{"formula": "Al2 Cu1 Ni1", "sg": "R3m", "xc": "AM05", "N(E) within ~0.2 eV of EF [states/eV per atom]": 0.465}
{"formula": "NbMn2Al", "sg": "Fm-3m", "case": "on the lattice of VMn2Al", "xc": "r2SCAN", "N(E) within ~0.2 eV of EF [states/eV per atom]": 0.623, "average Fermi velocity [10⁵ m/s]": 2.752, "spin polarization around the Fermi energy [%]": -99.85, "largest on-site spin moment [Bohr magnetons]": 1.284}
{"formula": "Si1 Sn1 Ti2", "sg": "Pmmm", "xc": "PBEsol", "N(E) within ~0.2 eV of EF [states/eV per atom]": 0.658}
{"formula": "Co1 Fe4 Ni3", "sg": "I4/mmm", "case": "+3% [001] uniaxial strain", "xc": "r2SCAN", "N(E) within ~0.2 eV of EF [states/eV per atom]": 0.700, "spin polarization around the Fermi energy [%]": -63.26, "largest on-site spin moment [Bohr magnetons]": 2.801}
{"formula": "TaGeSi", "sg": "I4mm", "case": "on the lattice of MoGeSi", "xc": "PBE", "N(E) within ~0.2 eV of EF [states/eV per atom]": 0.265, "average Fermi velocity [10⁵ m/s]": 8.017}
{"formula": "Br1 H5 Rb2 Sn2", "sg": "P4/mmm", "case": "under 4 GPa pressure", "xc": "revPBE", "remark": "doubtful", "N(E) within ~0.2 eV of EF [states/eV per atom]": 0.071}
{"formula": "N1 Ta1 W1", "sg": "P3m1", "xc": "PW91", "N(E) within ~0.2 eV of EF [states/eV per atom]": 0.606, "average Fermi velocity [10⁵ m/s]": 6.010}
{"formula": "Mo1 Nb1 Te4", "case": "two-dimensional (2D) nanosheet", "xc": "PBE", "N(E) within ~0.2 eV of EF [states/eV per atom]": 0.352}
{"formula": "Li1 Na1 Ni2 O4", "sg": "C2/m", "case": "biaxially strained by -1% in the (001) plane", "xc": "PBE", "remark": "doubtful", "N(E) within ~0.2 eV of EF [states/eV per atom]": 0.095, "spin polarization around the Fermi energy [%]": 69.10}
{"formula": "Sr2ZrRuO6", "sg": "I4/m", "case": "+2.4% uniaxial strain along [001]", "xc": "r2SCAN", "N(E) within ~0.2 eV of EF [states/eV per atom]": 0.269, "spin polarization around the Fermi energy [%]": -100, "largest on-site spin moment [Bohr magnetons]": 1.460}
{"formula": "Hg1 Os1 Ta1 Zn1", "sg": "P4mm", "case": "under 8 GPa pressure", "xc": "PBE", "N(E) within ~0.2 eV of EF [states/eV per atom]": 0.497, "average Fermi velocity [10⁵ m/s]": 4.538}
{"formula": "WMoO5", "sg": "Amm2", "xc": "PBE", "N(E) within ~0.2 eV of EF [states/eV per atom]": 0.336}
{"formula": "B1 Ga1 N1 Sb1", "sg": "R3m", "xc": "r2SCAN", "N(E) within ~0.2 eV of EF [states/eV per atom]": 0.114}
{"formula": "Ag6ZnIn", "sg": "P4/mmm", "xc": "PBEsol", "remark": "doubtful: the k-mesh, or the interpolation on it, may be too coarse", "N(E) within ~0.2 eV of EF [states/eV per atom]": 0.302}
{"formula": "alpha-Tb", "xc": "PBEsol", "N(E) within ~0.2 eV of EF [states/eV per atom]": 6.474, "spin polarization around the Fermi energy [%]": -74.83, "largest on-site spin moment [Bohr magnetons]": 5.760, "measured": "ordered moment = 9.5 μB (hcp, for Tb, neutron diffraction)"}
{"formula": "Ti2V2Si3Ge", "sg": "Pm", "case": "+1.2% uniaxial strain along [100]", "xc": "PBE", "N(E) within ~0.2 eV of EF [states/eV per atom]": 0.716, "strain energy Es [meV atom⁻¹]": 1.520, "tension-positive uniaxial stress [GPa]": 2.858}
{"formula": "Au1 In2 Sb2", "sg": "P3̄m1", "case": "under 0.5 GPa pressure", "xc": "PBEsol", "remark": "doubtful", "N(E) within ~0.2 eV of EF [states/eV per atom]": 0.483}
{"formula": "C1 Ru1 Zr1", "sg": "P6̄2m", "case": "biaxially strained by +2.4% in the (112̄0) plane", "xc": "PBE", "N(E) within ~0.2 eV of EF [states/eV per atom]": 0.479, "mean in-plane stress σ∥ (positive = tensile) [GPa]": 9.978}
{"formula": "fluorite-type LuH₂", "xc": "WC", "N(E) within ~0.2 eV of EF [states/eV per atom]": 0.193, "average Fermi velocity [10⁵ m/s]": 7.164}
{"formula": "S2 Ti1", "sg": "P3̄m1", "case": "biaxially strained by -2.4% in the (0001) plane", "xc": "LDA", "N(E) within ~0.2 eV of EF [states/eV per atom]": 0.240, "average Fermi velocity [10⁵ m/s]": 4.588, "strain energy Es [meV atom⁻¹]": 13.02, "mean in-plane stress σ∥ (positive = tensile) [GPa]": -5.124}
{"formula": "Cu3 Rh1", "sg": "Cmmm", "case": "under biaxial strain of +1.5% in the (001) plane, other dimensions fixed", "xc": "r2SCAN", "N(E) within ~0.2 eV of EF [states/eV per atom]": 0.712, "average Fermi velocity [10⁵ m/s]": 3.956}
{"formula": "CeRhCd2In3", "sg": "P-4m2", "xc": "PBEsol", "N(E) within ~0.2 eV of EF [states/eV per atom]": 1.201, "spin polarization around the Fermi energy [%]": 56.57, "largest on-site spin moment [Bohr magnetons]": 0.609}
{"formula": "Al1 Si2 Y2", "sg": "Immm", "case": "biaxially strained by +1.5% in the (001) plane", "xc": "PBEsol", "N(E) within ~0.2 eV of EF [states/eV per atom]": 0.486, "strain energy Es [meV atom⁻¹]": 4.874, "mean in-plane stress σ∥ (positive = tensile) [GPa]": 2.610}
{"formula": "famatinite Cu3SbS4", "sg": "I-42m", "xc": "AM05", "N(E) within ~0.2 eV of EF [states/eV per atom]": 0.240}
{"formula": "B2 WMo", "sg": "Pm-3m", "xc": "vdW-DF-C09", "N(E) within ~0.2 eV of EF [states/eV per atom]": 0.514, "average Fermi velocity [10⁵ m/s]": 6.444, "Hill shear modulus [GPa]": 145.9, "isotropic Young's modulus in the Voigt–Reuss–Hill (VRH) scheme [GPa]": 378.0, "elastic stiffness constant C11 [GPa]": 531.6, "elastic stiffness constant C12 [GPa]": 196.8}
{"formula": "Co2 Ni1 Si6", "sg": "P3̄m1", "case": "under 16 GPa pressure", "xc": "r2SCAN", "N(E) within ~0.2 eV of EF [states/eV per atom]": 0.195}
{"formula": "MnCoPd2", "sg": "Pmmm", "xc": "PBEsol", "N(E) within ~0.2 eV of EF [states/eV per atom]": 0.854, "average Fermi velocity [10⁵ m/s]": 2.954, "spin polarization around the Fermi energy [%]": -62.65, "largest on-site spin moment [Bohr magnetons]": 3.708}
{"formula": "Ge1 Ni2 Si1", "sg": "Pmm2", "case": "biaxially strained by -1% in the (001) plane", "xc": "WC", "N(E) within ~0.2 eV of EF [states/eV per atom]": 0.305, "average Fermi velocity [10⁵ m/s]": 5.963}
{"formula": "Co3 Ge2 Si1 Ti3", "sg": "P6̄", "xc": "WC", "N(E) within ~0.2 eV of EF [states/eV per atom]": 0.767}
{"formula": "Ni1 Se1", "case": "two-dimensional (2D) nanosheet, in-plane strain: +1%, biaxial", "xc": "revPBE", "N(E) within ~0.2 eV of EF [states/eV per atom]": 1.228, "strain energy Es [meV atom⁻¹]": 0.530, "mean in-plane 2D stress (positive = tensile) [N/m]": 0.382}
{"formula": "Si2 Sr1", "sg": "P3̄m1", "xc": "PBE+SOC", "N(E) within ~0.2 eV of EF [states/eV per atom]": 0.221, "average Fermi velocity [10⁵ m/s]": 6.233}
{"formula": "MgSiAs2", "sg": "R-3m", "case": "+2% biaxial strain in the (0001) plane", "xc": "PBEsol", "N(E) within ~0.2 eV of EF [states/eV per atom]": 0.468, "average Fermi velocity [10⁵ m/s]": 5.923, "strain energy Es [meV atom⁻¹]": 7.122, "mean in-plane stress σ∥ (positive = tensile) [GPa]": 2.866}